crystal & case & method & remark & result \\
\hline
alpha-quartz SiO2(0001) bearing 9.7 geminal silanol groups per square nanometer & C atom (in a molecule with no bond to the surface; bonded to 3 H and C; one of 2 alike) of intact adsorbed iPrOH, surface coverage 0.70 nm⁻² & HSE06 ΔSCF on r²SCAN+rVV10 geometries & its lab check passed, but had no case like this & C 1s BE (vs. E_vac of the adsorbate-free surface, one-point calibration to experiment) 290.33 eV \\
non-crystalline HfO2 carrying 6.7 fluorine atoms per nm² of surface & C atom (bonded to H, 2 C and Ru; one of 7 alike) of intact adsorbed Ru(EtCp)2, surface coverage 0.84 nm⁻² & PBEsol ΔSCF on r²SCAN+rVV10 geometries & its lab check passed, but had no case like this; one small patch, and a learned potential made the glass; the surface is metastable, as it has a lower form & C 1s BE (vs. E_vac of the adsorbate-free surface, one-point calibration to experiment) 290.13 eV \\
hydroxylated wurtzite ZnO(10-10), with 3.0 terminal OH, 3.0 bridging OH and 3.0 H2O per nm² & C atom (in C2H5Zn; bonded to 3 H and C) of the adsorbed product of the step O-H* + ZnEt2 → O-ZnEt* + C2H6, coverage 0.75 per nm² & r²SCAN ΔSCF on r²SCAN+rVV10 geometries & its lab check passed, but had no case like this; the product may have lower forms & C 1s BE (vs. E_vac of the adsorbate-free surface, one-point calibration to experiment) 289.40 eV \\
bare Cu(111) & C atom (in C11H10Co2O5; bonded to 2 C and 2 Co) of the adsorbed product of the step CCTBA → CO* + C11H10Co2O5* (CCTBA dissociates at its Co-C bond), coverage 1.14 per nm² & r²SCAN ΔSCF on r²SCAN+rVV10 geometries & its lab check passed, but had no case like this; the product may have lower forms & binding energy of the C 1s photoemission line (zero at the Fermi level, calibrated using one measured line) 283.91 eV \\